At the DFT-HSE06 level, a normal Si–Si bond plus one extra F atom near the interface of SiO2 with strain-relaxed Si0.25Ge0.75(001) (in the Si0.25Ge0.75, 0.7 Å away from interface 2) (remark: one site in one model; one charge is only metastable; the passivant doesn't stay bonded at the defect; the defect moves or rebonds away from this site; this method missed its lab check) shows a (0/-1) charge transition level above the VBM of Si0.25Ge0.75 of -0.14 eV.